DFT results

crystal, case, theory, remark, result
the reaction CH3C(CH2)CH2* → tmm* + H* on Ru(10-15), tmm: trimethylenemethane, rev-vdW-DF2, not checked against measurements, reaction energy for separately adsorbed reactants and products -0.27 eV
bare copper(111), "reaction [I]* + HfCp(NMe2)3 → NMe2* + [I]Hf(C5H5)(NMe2)2 (HfCp(NMe2)3 = (cyclopentadienyl)tris(dimethylamido)hafnium) at a full inhibitor layer of iodoethane (bound by EtI → C2H5* + I*; 2.7 per nm²), lateral cell area: 1.48 nm²", rev-vdW-DF2//r²SCAN+rVV10, not checked against measurements, ΔE_rxn (separated reactants → separated products) 1.06 eV
the reaction Ir(CH3C(O)CC(CH3)O)(CO)2* → Ir(CO)2* + CH3C(O)CC(CH3)O* on Ir(111), -, rev-vdW-DF2, this method puts whole depositions too far uphill, reaction energy for separately adsorbed reactants and products 0.18 eV
cyclo[CCHCHCHCHCH]* + O* → cyclo[CCCHCHCHCH]* + OH* on Mo(110), -, RPBE//rev-vdW-DF2, not checked against measurements, reaction energy for separately adsorbed reactants and products 0.34 eV
"IrCl(CO)3(ad) + SiI3(ad) → Ir(CO)3(ad) + SiClI3(ad) on IrSi(011) (Si termination, b < a < c)", -, optB88-vdW//rev-vdW-DF2, this method puts whole depositions too far uphill, reaction energy for separately adsorbed reactants and products 0.98 eV
W(110) with a (2×1) overlayer of 0.5 ML O in threefold hollow sites, "reaction MoF6 → MoF5* + F*, lateral cell area: 1.13 nm²", optB88-vdW//r²SCAN+rVV10, not checked against measurements; other bonds change too, "reaction energy to the adsorbed products, relative to the separated reactants -1.37 eV"
methylated silica glass (SiCOH) with equal numbers of methyl groups and Si atoms (simulation cell Si22C22O33H66), "reaction Si-O + HCl → Si-Cl + H-O of one molecule with one Si-O bond, at one 1.64 Å bond picked for a low transition state, with the attacked Si bonded to O at 1.61, O at 1.64, O at 1.64 and C at 1.84 Å, and the leaving O to 2 Si at an angle of 127° to the bond", PBE0-D3(BJ) on r²SCAN+rVV10 geometries, the same calculation in r2SCAN+rVV10 missed its lab check on reaction energies; the glass is a bond-switching model, "ΔE_rxn (vs. free molecule + empty glass, negative = favourable) 0.10 eV"
"hydroxylated (001) surface of monoclinic HfO2, bearing 7.6 bridging OH groups per square nanometre", "reaction O-H* + O-Hf(C5H5)(NMe2)2* → (O)2Hf(C5H5)(NMe2)* + HNMe2 (later ligand exchange; following O-H* + HfCp(NMe2)3 → O-Hf(C5H5)(NMe2)2* + HNMe2; the grafted Hf is bonded to two O and one OH of the surface), 1.06 nm² slab cell", ωB97M-V//r²SCAN+rVV10, not checked against measurements, "E_rxn to fully separated products 0.40 eV; best-site reaction energy, products separated 0.23 eV; ΔE_rxn (adsorbed products, before desorption) -1.08 eV; energy required to desorb the gaseous product 1.47 eV"
clean Si(001)-2×1 at an in-plane strain of +3.0%, "reaction Ge (adatom) + Si (top layer) → Ge (top layer) + Si (adatom) (an adatom's exchange into the top layer), 2.51 nm² slab cell", rev-vdW-DF2//r²SCAN+rVV10, not checked against measurements; a bare dimer is flat rather than buckled in some state; on this stretched face a flat dimer may be lower, Δ_rE 0.96 eV; ΔE to the best-site product found 0.31 eV
amorphous SiO2 with 4.1 OH per nm², "reaction acetone → C3H6O* (in which the surface's O-Si bond parts), 1.45 nm² cell", rev-vdW-DF2//r²SCAN+rVV10, not checked against measurements; one patch of a glass that a learned potential made; the slab has a lower form, "reaction energy to the adsorbed products, relative to the separated reactants -1.11 eV"
*CH2CHCHCO + *O → *CHCHCHCO + *OH on Rh(111), -, r²SCAN+rVV10//rev-vdW-DF2, not checked against measurements; the slab's lower magnetic state isn't used, reaction energy for separately adsorbed reactants and products 0.24 eV
beta-Si3N4 (0001) with 6.0 OH and 6.0 NH groups per nm², "reaction O-[C3H9Si]* + Hf(NMe2)4 → O-Hf(NMe2)3* + [C3H9Si]NMe2 (Hf(NMe2)4 = tetrakis(dimethylamido)hafnium) at a full inhibitor layer of (dimethylamino)trimethylsilane (bound by SiMe3(NMe2) + H* → SiC3H9* + C2H7N; 2.0 per nm²), lateral cell area: 1.50 nm²", optB88-vdW//r²SCAN+rVV10, not checked against measurements; the slab has a lower form, "reaction energy to the adsorbed products, relative to the separated reactants 0.89 eV; ΔE_rxn (separated reactants → separated products) -0.81 eV"